HSE06 + transition-state theory with r²SCAN prefactors predicts that H interstitial in amorphous In-Ga-Zn-O (In:Ga:Zn = 1:4:1) (structure 5, 174 atoms per cell) (remark: a learned potential made the glass; the activation energy is too high, to judge by measurements) has an Arrhenius pre-exponential of the diffusivity as log10(D_0 in cm²/s), q = +1, T = 100–400 °C of -0.9.
DD-PBE0 + transition-state theory with r²SCAN prefactors gives H interstitial in amorphous In-Ga-Zn-O (In:Ga:Zn = 1:3:6) (structure 2, 154 atoms per cell) (remark: a learned potential made the glass; the activation energy is too high, to judge by measurements) an Arrhenius pre-exponential of the diffusivity as log10(D_0 in cm²/s), q = +1, T = 100–400 °C of -0.5.